r²SCAN+rVV10 predicts that PbBr2 [P42/mnm] has a share of Pb s in the valence edge of 22 %.
DFT-r2SCAN predicts that cubic CsPbF$_{3}$ has a share of Pb s in the valence edge of 40 %.
r²SCAN+rVV10 gives Ruddlesden–Popper Cs$_{3}$Pb$_{2}$Br$_{7}$ a share of Pb s in the valence edge of 27 %.
r²SCAN+rVV10 predicts that Pb(AsF$_{6}$)F$_{2}$ [C2/m, No. 12] has a share of Pb s in the valence edge of 32 %.
DFT-r2SCAN gives PbF2 [Fm-3m] a share of Pb s in the valence edge of 36 %.
r²SCAN+rVV10 gives RbPbCl$_{3}$ [Pnma, No. 62] a share of Pb s in the valence edge of 28 %.